low-density amorphous InGaZnO4 (5.53 g/cm³), O atom (bonded to 1 In, 1 Ga and 1 Zn; 3.40 Å from the defect) at an O vacancy (charge 0; the missing O was bonded to 2 In, 1 Ga and 1 Zn; nearest metals Ga at 1.4 Å, Zn at 1.6 Å, In at 2.5 Å, In at 2.9 Å and Ga at 3.1 Å) by r2SCAN (remark: such values missed their lab check; a learned potential made the glass) → oxygen-17 quadrupolar coupling C_Q 5.72 MHz, EFG tensor asymmetry 0.22